DFT results

[r2SCAN+rVV10] CsNpPo2 (space group P63/mmc): spacing between the uppermost valence band and the next one of like spin = 0.00 eV
[DFT-r2SCAN] MgZrAu2Zn2 (space group P-3m1) (remark: metallic, and in good metals electrons carry most of the heat): Pugh's ratio B/G = 2.48, longitudinal speed of sound = 3.92 km s⁻¹, shear sound velocity = 2.01 km s⁻¹, average sound velocity = 2.25 km s⁻¹, Debye temperature TD = 257 K, minimum lattice contribution to the thermal conductivity = 0.65 W m-1 K-1
[DFT-r2SCAN] BaGeRuO6 (space group P312): CBM effective mass = 4.80 m0
[r2SCAN+rVV10] Pd2N2F3 (space group C2/m): spacing between the uppermost valence band and the next one of like spin = 0.44 eV